Computed values

interstitial H in amorphous In-Hf-O with an In/Hf atomic ratio of 5/1
functional: HISS
remark: a learned potential made the glass; leaves out levels buried in the valence band
site-to-site spread (SD) of the occupied H Kohn-Sham eigenvalue, charge state -1: 0.19 eV